DFT results

PBEsol predicts that RbCsAg3AuP2 (Cm, No. 8) (remark: doubtful) has a one-third of the trace of the high-frequency dielectric tensor of 9.208 and an orientationally averaged refractive index in the long-wavelength limit of 3.034.